First-principles data

the dissociation of adsorbed MoO(OH) into adsorbed MoO2 and H on Mo/N-terminated β-Mo2N(001) was studied in r2SCAN+rVV10//rev-vdW-DF2 (remark: the same calculation in rev-vdW-DF2 missed its lab check), where its activation barrier from the adsorbed reactant equals 1.01 eV. Within RPBE//rev-vdW-DF2, CH3CH2CH2CH3(ads) → CH3CH2CH2CH2(ads) + H(ads) on NiSi(010) (Ni/Si termination, b < a < c) (remark: the reactant is unbound in this method, so this means little) is found to have an activation barrier from the adsorbed reactant of 1.51 eV. dissociation of adsorbed AlF2 into AlF* and F* on Al-terminated Al3Ta(110) was studied in rev-vdW-DF2 (remark: this method missed its lab check; the top lies below the separated reactants or products), where its activation barrier from the adsorbed reactant equals 0.67 eV. Within optB88-vdW//rev-vdW-DF2, the surface reaction CH3CH(CH3)O* → CH3C(CH3)O* + H* on the Al-terminated γ-TiAl(110) surface (remark: the same calculation in rev-vdW-DF2 missed its lab check) is found to have an activation barrier from the adsorbed reactant of 1.63 eV. the reaction Rh(CH3CH(CH2)CH3)Cl2* → RhCl2* + CH3CH(CH2)CH3* on Al/Rh-terminated RhAl(110) was studied in optB88-vdW//rev-vdW-DF2 (remark: the same calculation in rev-vdW-DF2 missed its lab check), where its activation barrier from the adsorbed reactant equals 0.81 eV. Within optB88-vdW//rev-vdW-DF2, CH3NH2(a) → CH3NH(a) + H(a) on TiN(100)-N/Ti (remark: the same calculation in rev-vdW-DF2 missed its lab check) is found to have an activation barrier from the adsorbed reactant of 1.14 eV and an energy of the transition state relative to the gas-phase reactant of 0.06 eV. Within optB88-vdW//rev-vdW-DF2, *CH2OH → *CHOH + *H over Ni(111) (remark: the same calculation in rev-vdW-DF2 missed its lab check) is found to have an activation barrier from the adsorbed reactant of 0.48 eV. *CH2C(CH)OH → *CH2C(CH)O + *H over Cu(111) was studied in optB88-vdW//rev-vdW-DF2 (remark: the same calculation in rev-vdW-DF2 missed its lab check), where its activation barrier from the adsorbed reactant equals 1.32 eV. Within optB88-vdW//rev-vdW-DF2, OSiO* → SiO* + O* on the Al-terminated θ-CuAl2(001) surface (remark: the same calculation in rev-vdW-DF2 missed its lab check; the surface itself rearranges) is found to have an activation barrier from the adsorbed reactant of 0.67 eV. the reaction Sc(cyclo[CCHCHCHCH])(Me-amd)(Cp)* → Sc(Me-amd)(Cp)* + cyclo[CCHCHCHCH]* on Al/Sc-terminated Al3Sc(111) (Me-amd: N,N'-dimethylacetamidinate) was studied in RPBE//rev-vdW-DF2, where its activation barrier from the adsorbed reactant equals 0.48 eV. Within r2SCAN+rVV10//rev-vdW-DF2, the reaction CH3CHCHC* → CH2CHCHC* + H* on Si-terminated ZrSi2(021) (axes c < a < b) (remark: the same calculation in rev-vdW-DF2 missed its lab check) is found to have an activation barrier from the adsorbed reactant of 1.48 eV. Within r2SCAN+rVV10//rev-vdW-DF2, H-H bond scission in adsorbed H2 to give 2 H* on Mo(110) precovered by 5.3 Cl nm⁻² (1.12 nm² cell) (remark: the same calculation in rev-vdW-DF2 missed its lab check on clean surfaces' barriers) is found to have an activation barrier from the adsorbed reactant of 0.03 eV, a reverse activation barrier from the separately adsorbed products of 1.15 eV, an energy of the transition state relative to the gas-phase reactant of -0.21 eV and an energy of the transition state less that on the clean surface, both relative to the gas of 0.24 eV.